{"compound": "Y2NiZn", "space_group": "P21/m", "system": "-0.8% uniaxial strain along [001]", "method": "r2SCAN", "longest Y bond length in the first coordination shell [angstrom]": 3.120, "average strain perpendicular to the loading direction [%]": 0.279}
{"compound": "Co2AgCu", "space_group": "I-4m2, tetragonal", "method": "r2SCAN", "mean density of states in a window of roughly ±0.4 eV centred on EF [states/eV per atom]": 0.608, "near-EF spin polarization [%]": -52.09, "largest on-site spin moment [μ_B]": 1.926, "relative energy vs. P4mm ordering [meV atom⁻¹]": 13.61}
{"compound": "CaPdPtGe2", "space_group": "I-4m2, tetragonal", "method": "PBEsol", "ΔEf [eV/atom]": -0.76}
{"compound": "Cu2SiS2Te", "space_group": "Imm2, orthorhombic", "system": "constrained to the Cu2GeS2Te lattice", "method": "HSE06", "calculated Eg (direct) [eV]": 1.810}
{"compound": "Ca2TaN3", "space_group": "C2/m, monoclinic", "method": "r2SCAN", "V/N [Å^3/atom]": 12.8}
{"compound": "Rb2HfClBr5", "space_group": "I4mm, tetragonal", "method": "WC", "calculated Eg (direct) [eV]": 3.061}
{"compound": "Ba5Bi4", "space_group": "Cmce, orthorhombic", "method": "HLE17", "calculated energy band gap [eV]": 0.32}
{"compound": "Ga3Al5N7As", "space_group": "P3m1", "method": "LAK", "remark": "doubtful: it includes the strain energy of another functional's geometry", "ΔEf [eV/atom]": -0.98}
{"compound": "TiAgZn2", "space_group": "Fm-3m, cubic", "method": "r2SCAN", "mean density of states in a window of roughly ±0.2 eV centred on EF [states/eV per atom]": 0.581, "⟨vF⟩ [10⁵ m/s]": 3.600, "isotropic shear modulus μ (Hill approximation) [GPa]": 46.52, "Hill Young's modulus EH [GPa]": 123.4, "C11 [GPa]": 147.4, "C12 [GPa]": 104.4}
{"compound": "Mn6O", "space_group": "P-31m, trigonal", "system": "uniaxial strain ∥ [11-20]: -1.5%", "method": "vdW-DF3-opt1", "mean density of states in a window of roughly ±0.2 eV centred on EF [states/eV per atom]": 1.132}
{"compound": "Co4PtCu", "space_group": "P-6", "method": "r2SCAN", "isotropic aggregate VP [km/s]": 5.152, "transverse wave speed cT in a polycrystalline solid [km/s]": 2.498, "θD from the mean sound velocity [K]": 367.6}
{"compound": "MoTe2", "space_group": "P21/m", "system": "at 0.5 GPa", "method": "LDA", "mean density of states in a window of roughly ±0.4 eV centred on EF [states/eV per atom]": 0.388}
{"compound": "Nb5W4", "space_group": "P-3m1, trigonal", "method": "PBEsol", "mean density of states in a window of roughly ±0.2 eV centred on EF [states/eV per atom]": 0.687}
{"compound": "Pb6GeSi5", "space_group": "P3m1, trigonal", "method": "LDA", "remark": "doubtful: it includes the strain energy of another functional's geometry", "ΔEf [eV/atom]": 0.39}
{"compound": "B1 yttrium nitride", "method": "LDA", "remark": "without LO-TO splitting", "highest-frequency Γ mode without LO–TO splitting [cm⁻¹]": 190}
{"compound": "Mg2ZnAl", "space_group": "P4mm", "method": "PBEsol", "mean density of states in a window of roughly ±0.2 eV centred on EF [states/eV per atom]": 0.413, "⟨vF⟩ [10⁵ m/s]": 8.556, "energy relative to the P63/mmc phase [meV atom⁻¹]": -23.48}
{"compound": "Ni7Si", "space_group": "Fm-3m, cubic", "method": "WC", "calculated energy band gap [eV]": 0.00}
{"compound": "CrRh2Ni9", "space_group": "P4/mmm, tetragonal", "method": "PBEsol", "remark": "without LO-TO splitting", "highest-frequency Γ mode without LO–TO splitting [cm⁻¹]": 286}
{"compound": "VW3Se6Te2", "space_group": "P-6m2, hexagonal", "method": "r2SCAN+D3(BJ)", "V/N [Å^3/atom]": 21.6}
{"compound": "Ca3LaSe4", "space_group": "Cmmm, orthorhombic", "system": "uniaxially strained by -2.25% along [010], zero transverse strain", "method": "r2SCAN-L", "mean density of states in a window of roughly ±0.2 eV centred on EF [states/eV per atom]": 0.289}
{"compound": "Mo4GaGeC2", "space_group": "P-6m2, hexagonal", "method": "r2SCAN-L", "ΔEf [eV/atom]": -0.11}
{"compound": "Ca2NbN3", "space_group": "C2/c", "method": "PBEsol", "directionally averaged hole effective mass (harmonic mean) [m_0]": 1.988}
{"compound": "Pt2CoPdNi4Si4", "space_group": "Fmm2, orthorhombic", "method": "r2SCAN", "mean density of states in a window of roughly ±0.4 eV centred on EF [states/eV per atom]": 0.375}
{"compound": "BaGe7P12", "space_group": "R-3, rhombohedral", "system": "(0001) biaxial strain, ε∥ = +2%, ε⊥ = 0", "method": "PBEsol", "E_strain [meV atom⁻¹]": 6.109, "average in-plane stress (tensile positive) [GPa]": 2.292}
{"compound": "CoCuAl2", "space_group": "Cmme", "method": "r2SCAN", "ΔEf [eV/atom]": -0.36}
{"compound": "Ir5Cu", "space_group": "P4/mmm, tetragonal", "method": "SevenNet-l3i5 (machine-learned potential)", "remark": "without LO-TO splitting", "highest-frequency Γ mode without LO–TO splitting [cm⁻¹]": 231}
{"compound": "HgCdSeTe", "space_group": "Fmm2", "method": "SOGGA", "relative energy vs. P-4m2 ordering [meV atom⁻¹]": -0.707}
{"compound": "α-KrF2", "space_group": "I4/mmm", "system": "at 2 GPa", "method": "HSE06+D3", "conduction-band effective mass [m_0]": 0.99}
{"compound": "Ba3Ge2Si2", "space_group": "Immm, orthorhombic", "system": "(001) plane strained biaxially by +0.75%", "method": "r2SCAN", "longest Ge bond length in the first coordination shell [angstrom]": 2.505, "relative change in the (001) interplanar spacing [%]": -0.361}
{"compound": "Ag2HgGeSOTe2", "space_group": "P1, triclinic", "system": "(001) biaxial strain, ε∥ = +1%, ε⊥ = 0", "method": "r2SCAN", "remark": "doubtful: it relaxed to a cell whose proportions differ from the given one's by over 8%", "E_strain [meV atom⁻¹]": 1.017, "average in-plane stress (tensile positive) [GPa]": 0.786}
{"compound": "Zr10NbW", "space_group": "P-1, triclinic", "method": "optB88-vdW", "mean density of states in a window of roughly ±0.4 eV centred on EF [states/eV per atom]": 1.428}
{"compound": "Mn2Zr2CGe2", "space_group": "I4/mmm, tetragonal", "method": "HSE06", "mean density of states in a window of roughly ±0.2 eV centred on EF [states/eV per atom]": 0.305, "near-EF spin polarization [%]": 1.24, "largest on-site spin moment [μ_B]": 3.058}